DFT results

amorphous HfO2 surface with an initial OH density of 6.7 nm⁻², after uptake of 6.7 HF nm⁻², reaction HF(g) → HF(surface, split or whole), A = 1.20 nm² per surface cell
functional: r2SCAN+rVV10
remark: not checked against measurements; a rebuilt layer, which a real surface needn't reach; one patch of a glass that a learned potential made
avg. reaction energy, zero to current coverage: -1.45 eV
incremental reaction energy, averaged from 5.0 per nm² up to this coverage: -1.35 eV

Mo(110)-(2×1)-O (0.5 ML, threefold hollow sites) after adsorption of 10.7 Cl atoms/nm², reaction HCl(g) → Cl(surface) + 1/2 H2(g), A = 1.12 nm² per surface cell
functional: RPBE//r2SCAN+rVV10
remark: r2SCAN+rVV10 missed its lab check; a rebuilt layer, which a real surface needn't reach
avg. reaction energy, zero to current coverage: -0.27 eV

initially bare α-Al2O3(0001), after adsorbing 7.3 HBr per nm², reaction HBr(g) → HBr(surface, split or whole), 1.37 nm² cell
functional: RPBE//r2SCAN+rVV10
remark: not checked against measurements; a rebuilt layer, which a real surface needn't reach
avg. reaction energy, zero to current coverage: -1.05 eV
incremental reaction energy, averaged from 5.1 per nm² up to this coverage: 0.16 eV

α-cristobalite SiO2(101) with 4.9 single silanols per nm², after replacing 1.2 OH per nm² by F, reaction OH(surface) + HF(g) → F(surface) + H2O(g), 1.63 nm² cell
functional: r2SCAN+rVV10
remark: not checked against measurements
avg. reaction energy, zero to current coverage: -0.35 eV
incremental reaction energy, averaged from 0.6 per nm² up to this coverage: -0.35 eV

rearranged form of bare β-Si3N4(0001), after replacing 2.7 N per nm² by 3 F each, reaction N(surface) + 3 HF(g) → 3 F(surface) + NH3(g), 1.50 nm² cell
functional: r2SCAN+rVV10
remark: not checked against measurements; a rebuilt layer, which a real surface needn't reach; its edge-sharing tetrahedra may be unusually reactive; this coverage is unstable against its neighbours, or a lower structure was missed
avg. reaction energy, zero to current coverage: -7.64 eV
incremental reaction energy, averaged from 2.0 per nm² up to this coverage: -2.74 eV

initially bare Cu(110), after adsorbing 5.6 Cl per nm², reaction 1/2 Cl2(g) → Cl(surface), 0.72 nm² cell
functional: r2SCAN+rVV10
remark: this method missed its lab check
avg. reaction energy, zero to current coverage: -2.57 eV
incremental reaction energy, averaged from 2.8 per nm² up to this coverage: -2.59 eV

(010) surface of NiSi (indexed in Pnma with b as the shortest axis), initially clean, following adsorption of 14.2 fluorine atoms per nm², reaction 1/2 F2(g) → F(surface), A = 1.13 nm² per surface cell
functional: rev-vdW-DF2//r2SCAN+rVV10
remark: not checked against measurements; a rebuilt layer, which a real surface needn't reach; the starting surface has a lower form
avg. reaction energy, zero to current coverage: -3.95 eV
incremental reaction energy, averaged from 10.6 per nm² up to this coverage: -3.83 eV

initially clean Ni(100) after adsorption of 8.3 H atoms per nm², reaction H(g) → H(surface), A = 0.96 nm² per surface cell
functional: RPBE//r2SCAN+rVV10
remark: r2SCAN+rVV10 missed its lab check; its electronic state is in doubt
avg. reaction energy, zero to current coverage: -2.66 eV

initially bare TiN(100), after adsorbing 1.4 Cl per nm², reaction HCl(g) → Cl(surface) + 1/2 H2(g), 0.71 nm² cell
functional: rev-vdW-DF2//r2SCAN+rVV10
remark: not checked against measurements
avg. reaction energy, zero to current coverage: -1.65 eV

hydroxylated bixbyite In2O3(111) slab with 3.4 OH_br per nm² plus 1.1 adsorbed HCl per nm², reaction HCl(g) → HCl(surface, split or whole), A = 1.78 nm² per surface cell
functional: RPBE//r2SCAN+rVV10
remark: not checked against measurements; a rebuilt layer, which a real surface needn't reach
avg. reaction energy, zero to current coverage: -1.33 eV
incremental reaction energy, averaged from 0.6 per nm² up to this coverage: -1.28 eV

initially bare (10-10) surface of GaN after replacing 3.0 N per nm² with 3 Cl each, reaction N(surface) + 3 HCl(g) → 3 Cl(surface) + NH3(g), A = 0.99 nm² per surface cell
functional: r2SCAN+rVV10
remark: not checked against measurements; a rebuilt layer, which a real surface needn't reach
avg. reaction energy, zero to current coverage: -3.88 eV
incremental reaction energy, averaged from 2.0 per nm² up to this coverage: -2.88 eV

rearranged form of bare β-Ga2O3(010), after replacing 0.7 O per nm² by 2 F each, reaction O(surface) + F2(g) → 2 F(surface) + 1/2 O2(g), 1.37 nm² cell
functional: RPBE//r2SCAN+rVV10
remark: not checked against measurements; a rebuilt layer, which a real surface needn't reach
avg. reaction energy, zero to current coverage: -4.66 eV

initially bare anatase TiO2(101), after replacing 3.4 O per nm² by S, reaction O(surface) + H2S(g) → S(surface) + H2O(g), 1.16 nm² cell
functional: r2SCAN+rVV10
remark: not checked against measurements
avg. reaction energy, zero to current coverage: 0.22 eV
incremental reaction energy, averaged from 2.6 per nm² up to this coverage: 0.28 eV

initially clean MgO(100) with 17.0 adsorbed HF molecules per nm², reaction HF(g) → HF(surface, split or whole), A = 1.41 nm² per surface cell
functional: r2SCAN+rVV10
remark: not checked against measurements; a rebuilt layer, which a real surface needn't reach
avg. reaction energy, zero to current coverage: -1.62 eV
incremental reaction energy, averaged from 11.4 per nm² up to this coverage: -1.37 eV

surface of amorphous InGaZnO4, initially clean, on which O atoms at an areal density of 1.7 nm⁻² have each been replaced with 2 Cl, reaction O(surface) + 2 HCl(g) → 2 Cl(surface) + H2O(g), A = 1.16 nm² per surface cell
functional: r2SCAN+rVV10
remark: not checked against measurements; one patch of a glass that a learned potential made
avg. reaction energy, zero to current coverage: -2.86 eV
incremental reaction energy, averaged from 0.9 per nm² up to this coverage: -2.67 eV

initially clean W(110) after adsorption of 7.1 Cl atoms per nm², reaction Cl(g) → Cl(surface), A = 0.85 nm² per surface cell
functional: rev-vdW-DF2//r2SCAN+rVV10
remark: r2SCAN+rVV10 missed its lab check
avg. reaction energy, zero to current coverage: -4.10 eV

silicon (100) surface, initially bare with p(2×2) buckled dimers, with 10.2 × 10¹⁴ Cl atoms/cm² adsorbed, reaction HCl(g) → Cl(surface) + 1/2 H2(g), A = 1.18 nm² per surface cell
functional: rev-vdW-DF2//r2SCAN+rVV10
remark: r2SCAN+rVV10 missed its lab check on metals; a rebuilt layer, which a real surface needn't reach
avg. reaction energy, zero to current coverage: -1.32 eV

initially bare Rh(100), after adsorbing 20.9 O per nm², reaction 1/2 O2(g) → O(surface), 1.15 nm² cell
functional: r2SCAN+rVV10
remark: this method missed its lab check; a rebuilt layer, which a real surface needn't reach; its electronic state is in doubt; r2SCAN+rVV10's magnetism here may be an artefact; this coverage is unstable against its neighbours, or a lower structure was missed
avg. reaction energy, zero to current coverage: -1.59 eV
incremental reaction energy, averaged from 13.9 per nm² up to this coverage: -1.18 eV

HCl-adsorbed hydroxylated hexagonal La2O3(0001) (5.0 HCl nm⁻², rearranged OH termination), reaction HCl(g) → HCl(surface, split or whole), A = 1.20 nm² per surface cell
functional: HSE06//r2SCAN+rVV10
remark: not checked against measurements; a rebuilt layer, which a real surface needn't reach
avg. reaction energy, zero to current coverage: -1.75 eV
incremental reaction energy, averaged from 3.3 per nm² up to this coverage: -1.35 eV

initially bare Al(110), after adsorbing 17.8 N per nm², reaction 1/2 N2(g) → N(surface), 0.90 nm² cell
functional: r2SCAN+rVV10
remark: this method missed its lab check; a rebuilt layer, which a real surface needn't reach
avg. reaction energy, zero to current coverage: -2.43 eV
incremental reaction energy, averaged from 13.3 per nm² up to this coverage: -2.66 eV

initially bare Pt(111), after adsorbing 22.5 H per nm², reaction H(g) → H(surface), 0.80 nm² cell
functional: rev-vdW-DF2//r2SCAN+rVV10
remark: r2SCAN+rVV10 missed its lab check; a rebuilt layer, which a real surface needn't reach; r2SCAN+rVV10's magnetism here may be an artefact
avg. reaction energy, zero to current coverage: -2.71 eV

diamond(100)(2×1) + 2.0 H/nm², adsorbed on the bare symmetric-dimer surface, reaction 1/2 H2(g) → H(surface), A = 1.01 nm² per surface cell
functional: HSE06//r2SCAN+rVV10
remark: r2SCAN+rVV10 missed its lab check on metals; r2SCAN+rVV10's magnetism here may be an artefact
avg. reaction energy, zero to current coverage: -2.13 eV

S-substituted wurtzite ZnO(10-10) (0.7 O per nm² replaced, starting from the bare surface), reaction O(surface) + 1/2 S2(g) → S(surface) + 1/2 O2(g), A = 1.34 nm² per surface cell
functional: RPBE//r2SCAN+rVV10
remark: not checked against measurements
avg. reaction energy, zero to current coverage: 0.49 eV

initially unmodified, bare monoclinic ZrO2(-111) in which 1.5 O per square nanometre have each given way to 2 Br, reaction O(surface) + Br2(g) → 2 Br(surface) + 1/2 O2(g), A = 1.33 nm² per surface cell
functional: RPBE//r2SCAN+rVV10
remark: not checked against measurements
avg. reaction energy, zero to current coverage: 0.17 eV